bare Ru(0001) versus amorphous SiO2 with 4.1 OH per nm², initial uptake of bis(ethylcyclopentadienyl)ruthenium after the inhibitor trimethoxy(propyl)silane (100 Pa; a layer with a one-molecule gap in each cell wherever it stays), precursor at 10 Pa by transition-state theory on optB88-vdW//r2SCAN+rVV10 (no better than guessing on published processes) (remark: r2SCAN+rVV10 missed its lab check on sticking probabilities; first steps on ideal surfaces, not a film's selectivity; one patch of a glass that a learned potential made; the slab has a lower form; this approach missed its lab check on selectivity) → log10 of the uptake rate on Ru(0001) over that on SiO2 (250 °C) 19.7, log10 of the uptake rate on Ru(0001) over that on SiO2 (350 °C) 17.1